First-principles data

formula & symmetry & system & functional & remark & result \\
\hline
amorphous InGaZnO_x (In/Ga/Zn molar ratio 4/2/3) & - & O atom (neighbours Zn at 2.09 Å (which has 4 O), In at 2.16 Å (5 O), In at 2.17 Å (6 O), In at 2.22 Å (5 O); 2.58 Å from the defect) at an O vacancy holding one H (charge +1; as H on metal; the missing O was bonded to 3 In and 1 Zn; nearest metals In at 2.1 Å, In at 2.3 Å, Zn at 2.4 Å, In at 2.7 Å and Zn at 3.1 Å) & LAK on r²SCAN geometries & such values missed their lab check; a learned potential made the glass & oxygen-17 quadrupolar coupling C_Q -2.22 MHz; quadrupolar asymmetry 0.78 \\
borophosphosilicate glass (BPSG) with 3 B and 2 P atoms per 14 Si atoms (Si$_{28}$B$_{6}$P$_{4}$O$_{75}$ cell) & - & one NH3 molecule, at one cell's bottleneck, in a ring of 7 Si, 1 B, 1 P and 9 O atoms, centred 2.09 Å from the nearest atom of the undisturbed glass, closest contact H to O 2.24 Å & transition-state theory on r²SCAN+rVV10 & not checked against measurements; the glass is a bond-switching model; a lower path may be missing; uncertain by an order of magnitude or more; a real film may be far more permeable & log10 of that cell's dilute-gas permeability in mol/(m s Pa) at 200 °C -20.3; log10 of that cell's dilute-gas permeability in mol/(m s Pa) at 400 °C -18.8; log10 of that cell's dilute-gas permeability in mol/(m s Pa) at 900 °C -17.1 \\
CNC(CH3)NC adsorbed on Rh(111) & - & - & r²SCAN+rVV10//rev-vdW-DF2 & the same calculation in rev-vdW-DF2 missed its lab check; the slab's lower magnetic state isn't used & energy of formation from CH$_{4}$(g), NH$_{3}$(g) and H$_{2}$(g) 5.27 eV \\
gas-phase reaction AlH2(OtBu) → AlH(OtBu) + H & - & - & CCSD(T)//PBE0-D3(BJ) & not checked against measurements & bond dissociation enthalpy at 298 K 354.8 kJ mol⁻¹ \\
W$_{2}$C & P$\bar{3}$1m & hydrogen interstitial, another low site, H takes a site of C and pushes that atom out, H next to 6 W, host C displaced off the lattice sites, 0.42 Å from the nearest ideal C site & r2SCAN & - & minimum H-W distance 1.90 Å \\
BH$_{3}$* → BH$_{2}$* + H* on Mo(110) precovered with 1.7 (CH$_{3}$)$_{3}$CN/nm² & - & 1.75 nm² cell & optB88-vdW//rev-vdW-DF2 & not checked against measurements & ΔE$_{r}$ (each adsorbed species calculated separately) -0.26 eV \\
[Hg(H$_{2}$O)$_{6}$]²⁺ + C$_{2}$H$_{3}$O$_{2}$⁻ = [Hg(C$_{2}$H$_{3}$O$_{2}$)(H$_{2}$O)$_{3}$]⁺ + 3 H$_{2}$O (aqueous) & - & ligand, in any protonation state: acetate & r²SCAN-D4/SMD//B3LYP-D4 with 12 explicit outer waters & the same calculation in ωB97M-V/SMD missed its lab check; the method's mean absolute error on like measurements is 1.9 log units; a structure keeps a stray imaginary mode & base-10 logarithm of the binding constant K at 25 °C 2.7 \\
thermal ALD of Ru on Ru(0001) from Ru(chd)(CO)3, then O3, then H2 & - & doses: 10 Pa for 2 s then 100 Pa for 10 s then 100 Pa for 10 s, with 5 s purges, chd: 1,3-cyclohexadiene & a mean-field microkinetic model on RPBE//rev-vdW-DF2 (worse than guessing on published processes) & this model missed its lab check; the model has no sink for the precursor's carbon, so any that stays limits growth; unlimited, CVD-like growth from an endless supply of gas & net GPC (Ru, 200 °C) 150 atoms/nm²; net GPC (Ru, 300 °C) 2900 atoms/nm²; net GPC (Ru, 400 °C) 16000 atoms/nm² \\
OH-terminated amorphous Al$_{2}$O$_{3}$ (7.2 OH nm⁻²) & - & reaction O-H* + Ru(EtCp)2 → O-Ru(EtCp)* + EtCpH (Ru(EtCp)2 = bis(ethylcyclopentadienyl)ruthenium) at a full inhibitor layer of aniline (bound by aniline + OH* → C6H6N* + H2O; 4.5 per nm²), 1.11 nm² cell, gas at 10 Pa & transition-state theory on r²SCAN+rVV10 & not checked against measurements; from a constrained structure, not a true saddle; one patch of a glass that a learned potential made; the slab has a lower form; with estimated vibrations & log10 of the forward prefactor in s⁻¹ at 250 °C, with the adsorbed state as the initial state 11.9; log10 of the rate constant from the adsorbed state in s⁻¹ at 250 °C -77.9 \\
Al_Si at the (211) twin boundary in C11b MoSi$_{2}$ & - & one solute atom per 0.85 nm² & PBEsol & not checked against measurements & Rice-Wang change in work of separation per solute atom, solute at its most stable site on either fracture surface (negative if embrittling) 0.57 eV \\
atomic nitrogen adsorbate on unpassivated GaAs(110) & - & coverage 0.74 per nm² & r²SCAN+rVV10 & a bond of the surface opens & shortest N(adsorbate)-Ga(surface) bond length 1.89 Å; shortest N(adsorbate)-As(surface) bond length 1.84 Å \\
[Hf(OH)$_{4}$(H$_{2}$O)$_{2}$](aq) + NH$_{2}$OH(aq) = [Hf(NH$_{2}$O)(OH)$_{3}$(H$_{2}$O)$_{2}$](aq) + H$_{2}$O & - & ligand, in any protonation state: hydroxylamine & ωB97M-V/SMD//B3LYP-D4 with no outer waters & not checked against measurements, and ωB97M-V/SMD's mean absolute error on binding constants is 8.1 log units & logarithm of the equilibrium constant (log_10 K) at 25 °C 2.4; ΔG° of reaction at 25 °C -13.9 kJ mol⁻¹ \\